DFT results

- SiO2 glass, one CO2 molecule, at one cell's bottleneck, in a ring of 8 Si and 8 O atoms, centred 2.31 Å from the nearest atom of the undisturbed glass, closest contact C to O 2.62 Å: rev-vdW-DF2 on r2SCAN+rVV10 geometries (remark: not checked against measurements; a learned potential made the glass) activation energy for permeation, from the gas phase to the top of the easiest path through the glass 0.93 eV, migration barrier from the lowest-energy site to the highest saddle point on the most favorable path through the glass 1.23 eV